First-principles data

formula	space group	case	method	remark	surface formation energy [J/m^2]	measured
VPtNi	C2/c	(001) surface, 10.7 Å film	WC	doubtful: it includes the strain energy of another functional's geometry	2.31	-
Al2CO	P-6m2	(11-20) surface, 6.9 Å film	CHGNet 0.3.0 (machine-learned potential)	-	0.83	-
ordered Ga₀.₂Al₀.₈As	#82	(100) slab, 4.5 Å thick film	GGA-PBEsol	-	1.30	-
rutile-type silica	-	(110) slab, 14.8 Å thick film	GGA-PBEsol	-	1.35	SiO2 (amorphous): mean surface energy = 0.259 J/m² (296 K, heat of solution)
ordered Mg₀.₇₅Zn₀.₂₅O	#156	(112̄0) slab, 4.8 Å thick film	MACE-MPA-0 (machine-learned potential)	-	1.26	-
hcp cesium	-	(0001) slab, 4.4 Å thick film	GGA-PBE	-	0.06	-
PbSO₃ (lead sulfite)	#11	(010) slab, 8.0 Å thick film	RPBE	doubtful: it includes the strain energy of another functional's geometry	0.37	-
beta-diplatinum silicide	-	(101̄0) slab, 5.6 Å thick film	r²SCAN+rVV10	doubtful: it includes the strain energy of another functional's geometry	1.98	-